Computed values

ZrHfGeSiO$_{8}$ in #6 was studied in TASK, where its hole mass (harmonic mean over directions) equals 1.881 m_e.
Pb$_{3}$S$_{2}$Se in #164 was studied in PW91 (remark: doubtful), where its hole mass (harmonic mean over directions) equals 0.138 m_e.